First-principles data

Hf2 O6 Ti1(311) surface (space group Pbcn) by r²SCAN+U => ionization potential 7.02 eV
C3 N1 Ta4 (space group Pm-3m), single copper impurity atom by r²SCAN => dissolution energy of copper 1.36 eV, dissolution energy of copper at saturation 1.36 eV, ΔV per Cu atom -0.8 Å^3, ΔH_sol(saturation) − ΔH_sol(elemental reference) 0.00 eV